Simulation summary

α-In2Se3-like monolayer Ga2Te3, geometry optimized from a polar guess, CN 4 metal at the bottom and CN 6 metal at the top | r2SCAN+rVV10 (remark: not checked against measurements; the polar form is unstable; another form is lower than the polar one) | thickness between its outer atomic planes 6.89 Å | height of the middle anion above the metals' mean 0.414 Å | out-of-plane 2D polarization (positive upward) -7.81 pC/m | electrostatic potential step (vacuum above minus below) -0.882 V
α-In2Se3-type single layer of GaInS2Se whose five atomic planes run S, Ga, Se, In, S from the bottom up, geometry optimized from a polar guess, CN 4 metal at the bottom and CN 6 metal at the top | r2SCAN+rVV10 (remark: not checked against measurements; another form is lower than the polar one) | thickness between its outer atomic planes 6.28 Å | height of the middle anion above the metals' mean 0.274 Å | out-of-plane 2D polarization (positive upward) -13.79 pC/m | electrostatic potential step (vacuum above minus below) -1.558 V